First-principles data

Formula & Symmetry & System & Method & Remark & Result \\
\hline
PbCd3S2Se2 & R3m, rhombohedral & - & HSE06 hybrid DFT & - & formation energy from the elements -0.6 eV/atom \\
Ba4Ca2SnGeTe8 & C2/m, monoclinic & +3% shear strain between [001] and [010] & GGA-PBEsol & doubtful & hole conductivity effective mass (directional harmonic mean) 0.912 m_0 \\
CBrN & I4mm, tetragonal & - & DFT-LDA & - & calculated electronic band gap 4.9 eV \\
zirconium(IV) molybdate & P-3m1, trigonal & at 4.5 GPa & DFT-LDA & - & hole conductivity effective mass (directional harmonic mean) 2.174 m_0 \\
B5N4P & Imm2, orthorhombic & - & r2SCAN meta-GGA & - & mass density 3.363 g/cm³; mean nearest-neighbour (NN) spacing 1.609 Å; lattice constant a 2.692 Å; lattice parameter b 13.60 Å; lattice parameter c 3.804 Å; average of the 4 shortest interatomic distances from the P site 1.843 Å \\
SnBi4S7 & Cm, monoclinic & - & WC & - & effective mass of electrons 0.27 m_0 \\
AgP3O8 & C2/m & - & GGA-PBEsol & - & median photon energy hν for optical transitions 11.05 eV \\
TiNiCo2 & P4/mmm, tetragonal & at 5 GPa & GGA-PBEsol & - & magnetization M 0.4 μB/atom \\
PdCrSe4 & P2/m, monoclinic & spins alternating (100) planes & rev-vdW-DF2 & - & DOS within ~0.4 eV of EF 0.484 states/eV per atom; maximum atom-resolved spin moment 2.643 Bohr magnetons; energy relative to the FM-initialized state 15.86 meV per Cr atom \\
SnCl3Br & Pmn21 & - & HSE06+D3 & - & lattice parameter b 6.940 Å; lattice parameter c 6.586 Å; mass density 2.745 g/cm³; mean nearest-neighbour (NN) spacing 2.321 Å; shortest Cl nearest-neighbour distance 2.294 Å; longest Cl bond length in the first coordination shell 2.295 Å \\
WAg & Pm-3m, cubic & at 6 GPa & DFT-LDA & - & DOS within ~0.2 eV of EF 1.189 states/eV per atom; mean Fermi speed 3.870 10⁵ m/s \\
Fe2Pt7 & Fmmm & - & GGA-PBEsol & - & DOS within ~0.2 eV of EF 0.820 states/eV per atom; electron spin polarization in an energy window around EF -14.27 %; modulus of rigidity (Hill average) 99.68 GPa; Hill Young's modulus EH 265.1 GPa; maximum atom-resolved spin moment 3.135 Bohr magnetons; polycrystalline Poisson's ratio ν (Hill average) 0.330 \\
CdHg2ZnTe4 & I-4, tetragonal & - & SevenNet-l3i5 (machine-learned potential) & - & elastic constant C44 20.25 GPa; polycrystalline Poisson's ratio ν (Hill average) 0.332; polycrystalline longitudinal sound velocity 2.886 km s⁻¹; shear sound speed (polycrystalline) 1.447 km s⁻¹; Debye temperature from elastic wave velocities 148.0 K \\
In2Ni3As & R-3m, rhombohedral & - & vdW-DF2 & - & DOS within ~0.2 eV of EF 0.781 states/eV per atom \\
Ti2MoAl & P4/mmm, tetragonal & - & MACE-MPA-0 (machine-learned potential) & - & modulus of rigidity (Hill average) 69.51 GPa; Hill Young's modulus EH 178.5 GPa; elastic constant C11 233.1 GPa; elastic constant C12 107.8 GPa; elastic constant C13 88.05 GPa; elastic constant C33 208.8 GPa \\
Sr2Au2PAs & P-6m2, hexagonal & - & MACE-MPA-0 (machine-learned potential) & - & average volume per atom 24 Å3/atom \\
Ni5Al2In & Cmmm, orthorhombic & - & GGA-PBEsol & - & DOS within ~0.2 eV of EF 0.496 states/eV per atom \\
C14H6Br2O2 & P-1 & at 6 GPa & rVV10 & doubtful & hole conductivity effective mass (directional harmonic mean) 3.528 m_0 \\
TlIBr6 & R-3m & - & mBEEF & - & effective mass of electrons 0.56 m_0 \\
Ca10SeSTe8 & C222, orthorhombic & - & GGA-PBEsol & - & formation energy from the elements -1.5 eV/atom \\
Ge2Si9C5 & R3m, rhombohedral & - & PET-OMAD-S (machine-learned potential) & - & elastic constant C11 32.49 GPa; elastic constant C12 168.9 GPa; elastic constant C13 96.30 GPa; elastic constant C33 286.8 GPa; elastic constant C44 46.85 GPa \\
tin monophosphide & Cmc21, orthorhombic & - & HSE12s & - & calculated lowest direct band-gap energy E_dir 1.280 eV \\
C14H8N2Se3 & Pca21, orthorhombic & at 2 GPa & DFT-LDA & - & calculated electronic band gap 1.3 eV \\
KH2PO3S & Cm, monoclinic & - & GW (G0W0 from PBE) & - & calculated lowest direct band-gap energy E_dir 7.442 eV \\